Calculated properties

With PBEsol on HSE06 geometries, we obtain for a C dangling bond (backed by three Si) with added F (charge 0; 0.2 Å into the 4H-SiC from the interface at the C face (000-1) of 4H-SiC; nearest its centre are C at 0.7 Å, F at 0.7 Å and Si at 2.1 Å) in a stack of SiO2 on 4H-SiC(0001) and (000-1) (remark: atoms' shifts narrowly missed their lab check; one small model of the interface) an initial-state C 1s binding-energy shift caused by the defect (one atom 0.7 Å from the defect's centre) of 1.91 eV, an initial-state Si 2p binding-energy shift caused by the defect (one atom 2.1 Å from the defect's centre) of 0.00 eV, an initial-state Si 2p binding-energy shift caused by the defect (mean over 2 atoms 2.2 Å from the defect's centre) of 0.04 eV, an initial-state O 1s binding-energy shift caused by the defect (one atom 2.8 Å from the defect's centre) of -0.26 eV, an initial-state C 1s binding-energy shift caused by the defect (mean over 2 atoms 3.0 Å from the defect's centre) of 0.08 eV and an initial-state O 1s binding-energy shift caused by the defect (one atom 3.0 Å from the defect's centre) of -0.25 eV.